Simulation summary

- amorphous 5:1:6 indium-gallium-zinc oxide, O atom (neighbours Zn at 1.95 Å (which has 4 O), Zn at 2.07 Å (3 O), In at 2.24 Å (5 O), In at 2.30 Å (6 O); 2.66 Å from the defect) at an O vacancy holding one H (charge 0; as H on metal; the missing O was bonded to 1 In and 3 Zn; nearest metals Zn at 1.9 Å, Zn at 2.0 Å, In at 2.2 Å, Zn at 2.2 Å and Zn at 3.1 Å): r2SCAN meta-GGA (remark: a learned potential made the glass; it may ionize in a larger cell; this form is never the stable one in HSE06) s-orbital spin population in the atom's PAW sphere 0.004 electrons, p-orbital spin population in the atom's PAW sphere 0.023 electrons
- amorphous InGaZnO4 of low density (5.53 g/cm³), O atom (neighbours Ga at 1.82 Å (which has 3 O), Zn at 1.91 Å (4 O), Zn at 1.91 Å (4 O); 3.28 Å from the defect) at an O vacancy (charge +1; the missing O was bonded to 1 Ga and 2 Zn; nearest metals Ga at 1.8 Å, Zn at 1.9 Å, Zn at 2.2 Å, Zn at 3.2 Å and Zn at 3.5 Å): LAK on r²SCAN geometries (remark: a learned potential made the glass; this form is never the stable one in HSE06) s-orbital spin population in the atom's PAW sphere 0.008 electrons, p-orbital spin population in the atom's PAW sphere 0.064 electrons
- Ga2O3 in the amorphous phase, Ga atom (neighbours O at 1.83, 1.91, 1.91, 1.92 and 2.15 Å; nearest metal Ga at 2.96 Å; 4.05 Å from the defect) at an O vacancy (charge +1; the missing O was bonded to 3 Ga; nearest metals Ga at 1.7 Å, Ga at 2.0 Å, Ga at 2.3 Å, Ga at 3.1 Å and Ga at 3.2 Å): HSE06 on r²SCAN geometries (remark: a learned potential made the glass; this form is never the stable one in HSE06) s-orbital spin population in the atom's PAW sphere 0.002 electrons, p-orbital spin population in the atom's PAW sphere 0.002 electrons, on-site d spin population (PAW sphere) 0.000 electrons
- amorphous In-Ga-Zn oxide (In:Ga:Zn = 1:4:1), In atom (neighbours O at 2.10, 2.13, 2.14, 2.15 and 2.18 Å; nearest metal Ga at 2.98 Å; 7.6 Å from the defect) at an O vacancy holding one H (charge 0; as H on metal; the missing O was bonded to 1 In, 1 Ga and 2 Zn; nearest metals Zn at 1.7 Å, Zn at 1.9 Å, Ga at 2.2 Å, In at 2.4 Å and Ga at 3.5 Å): LAK on r²SCAN geometries (remark: a learned potential made the glass; this form is never the stable one in HSE06) s-orbital spin population in the atom's PAW sphere 0.002 electrons, p-orbital spin population in the atom's PAW sphere 0.001 electrons, on-site d spin population (PAW sphere) 0.001 electrons